Simulation summary

Zr6PtGa2 [P-62m] by SevenNet-0 (machine-learned potential) → energy of formation -0.5 eV/atom
6H-carborundum by MACE-MPA-0 (machine-learned potential) → energy of formation -0.3 eV/atom; vs experimental value: formation enthalpy -65.2 kJ/mol (6H, 298 K)
indium orthovanadate (InVO4) [Cmmm] by DFT-LDA → energy of formation -2.3 eV/atom
W2PtNi [Pmmm] by GGA-PBEsol → energy of formation -0.1 eV/atom
Ta2NbN3 [P-6m2] by LAK (remark: doubtful: differences from other cells or methods may come from unequal k-meshes, smearings or other settings) → energy of formation -0.9 eV/atom
AlB3As4 [P-6m2] by DFT-LDA → energy of formation 0.7 eV/atom
TiAlC2 [P4/mmm] by GGA-PBEsol → energy of formation -0.1 eV/atom
CaMg4Sc [P-6m2] by LAK (remark: doubtful: it includes the strain energy of another functional's geometry) → energy of formation 0.0 eV/atom
Mo2CSi [R-3m] by DFT-LDA → energy of formation -0.2 eV/atom
NaBiTe2 [R-3m] by GGA-PBE (remark: doubtful: it includes the strain energy of another functional's geometry) → energy of formation -0.5 eV/atom
Ti3V3GeSi2 [P-62m] by PET-OMat-S (machine-learned potential) → energy of formation -0.5 eV/atom
diplatinum silicide (Pt2Si) [P6_3/mmc] by DFT-LDA (remark: doubtful: it includes the strain energy of another functional's geometry) → energy of formation -0.4 eV/atom; vs experimental value: Pt2Si (I4/mmm): formation enthalpy -213 kJ/mol, or -0.737 eV/atom (298 K)
Na2CdPb [F-43m] by GGA-PBE → energy of formation -0.2 eV/atom
CoPtCu2 [P2/m] by GGA-PBE → energy of formation 0.0 eV/atom
Nb2BAs [P63/mmc] by GGA-PBEsol → energy of formation -0.8 eV/atom
MgCdInGa3O8 [R3m] by GGA-PBEsol → energy of formation -1.9 eV/atom
BaSrPd4Sb4 [C2/m] by GGA-PBE → energy of formation -0.8 eV/atom
ErV4GeSi [Pnnm] by GGA-PBE → energy of formation -0.3 eV/atom
MgPb2O3 [P4mm] by r²SCAN (remark: doubtful: it includes the strain energy of another functional's geometry) → energy of formation -1.7 eV/atom
ordered PtS1.4Se0.6 [P3m1], P3m1 chemical order, 20% hetero-pairs by DFT-LDA (remark: doubtful: it includes the strain energy of another functional's geometry) → energy of formation -0.5 eV/atom
ordered Mg0.5Hg0.5O [P3m1] by GGA-PBE → energy of formation -1.4 eV/atom
Fe4CdB4Pb [Cmmm] by r²SCAN (remark: doubtful: it includes the strain energy of another functional's geometry) → energy of formation 0.1 eV/atom
Sc4Al3N7 [R-3m], R-3m order with 14% unlike pairs by MACE-MPA-0 (machine-learned potential) → energy of formation -1.6 eV/atom
spinel cobaltosic oxide by GGA-PBEsol (remark: doubtful: it includes the strain energy of another functional's geometry) → energy of formation -1.0 eV/atom; vs experimental value: formation enthalpy -892 kJ/mol (cubic)